DFT (r²SCAN) run on wurtzite manganese(II) oxide, start: r²SCAN finished: energy gap E_g of the r²SCAN calculation used as input to G₀W₀ = 0.64 eV
DFT (r²SCAN) run on cubic FeKRb2F6 [Fm-3m], start: r²SCAN finished: energy gap E_g of the r²SCAN calculation used as input to G₀W₀ = 2.81 eV
DFT (r²SCAN) run on monoclinic double perovskite CrSr2SbO6 [C2/m] finished: energy gap E_g of the r²SCAN calculation used as input to G₀W₀ = 1.69 eV
DFT (r²SCAN) run on tetragonal vanadium antimonate (VSbO4) [I41md], start: r²SCAN finished: energy gap E_g of the r²SCAN calculation used as input to G₀W₀ = 0.17 eV
DFT (r²SCAN) run on tavorite LiFePO4F, start: r²SCAN finished: energy gap E_g of the r²SCAN calculation used as input to G₀W₀ = 1.81 eV